First-principles data

binary-encounter-Bethe (BEB) theory on Hartree-Fock orbitals with an ωB97M-V threshold predicts that gaseous AlMePh (name: methyl(phenyl)aluminium) (remark: not checked against measurements) has a maximum of the total ionization cross section σ_ion(E) for electron collisions of 19.0 Å² and an electron impact energy at maximum σ_ion of 68 eV.
binary-encounter-Bethe (BEB) theory on Hartree-Fock orbitals with an ωB97M-V threshold gives gaseous SnMeCl (name: chloro(methyl)tin) (remark: not checked against measurements) a maximum of the total ionization cross section σ_ion(E) for electron collisions of 10.6 Å² and an electron impact energy at maximum σ_ion of 62 eV.
binary-encounter-Bethe (BEB) theory on Hartree-Fock orbitals with an ωB97M-V threshold predicts that gaseous CH2Br2 (name: dibromomethane) (remark: not checked against measurements) has a maximum of the total ionization cross section σ_ion(E) for electron collisions of 10.4 Å² and an electron impact energy at maximum σ_ion of 65 eV.
binary-encounter-Bethe (BEB) theory on Hartree-Fock orbitals with an ωB97M-V threshold predicts that gaseous MoCp(CO)2 (name: dicarbonyl(cyclopentadienyl)molybdenum) (remark: not checked against measurements; its ionization threshold is unsure; Hartree-Fock's electronic state may differ from DFT's) has a maximum of the total ionization cross section σ_ion(E) for electron collisions of 21.1 Å² and an electron impact energy at maximum σ_ion of 78 eV.